Ru(tmm)(CO)2* dissociation to Ru(CO)2* + tmm* on the (10-11) facet of ruthenium (tmm: trimethylenemethane) was studied in harmonic transition-state theory on r²SCAN+rVV10//rev-vdW-DF2 (remark: the same calculation in rev-vdW-DF2 missed its lab check on barriers), where its log10(k1/s⁻¹), forward step, T = 200 °C equals 5.5, its log10(k1/s⁻¹), forward step, T = 300 °C equals 7.1, its log10(k1/s⁻¹), forward step, T = 400 °C equals 8.2 and its log10 of the reverse rate constant in s⁻¹ at 300 °C, per site at unit coverages equals 2.1.